Calculated properties

Ta2WMoS8 (No. 187), Sb_W defect, on 1 of 4 sublattice sites | vdW-DF-cx (remark: doubtful: the cells may differ in a second way, such as a distortion that only some of them made, so their differences needn't come from the stated change) | density of states within about 0.4 eV of the Fermi energy 0.394 states/eV per atom
Cu3Au-type MnPt3, Ir_Pt defect, with 8.33% iridium | HSE06 hybrid DFT | density of states within about 0.4 eV of the Fermi energy 0.498 states/eV per atom | degree of spin polarisation around EF 13.85 % | net spin magnetization integrated over the cell 18.75 μ_B | largest on-site spin moment 4.284 μ_B